Simulation summary

Formula  Case  Functional  Remark  Quadrupole coupling C_Q of ¹⁷O [MHz]
a-InGaZnO4 (low density, 5.53 g/cc)  O atom (bonded to 2 In and 2 Zn; 3.42 Å from the defect) at an O vacancy holding one H (charge -1; as H on metal; the missing O was bonded to 2 In and 1 Ga; nearest metals In at 1.9 Å, Ga at 1.9 Å, In at 2.1 Å, Zn at 3.9 Å and Zn at 3.9 Å)  LAK on r2SCAN geometries  such values missed their lab check; a learned potential made the glass; metals trap two of the electrons, and in HSE06 such forms are almost never as stable as charge +1  2.62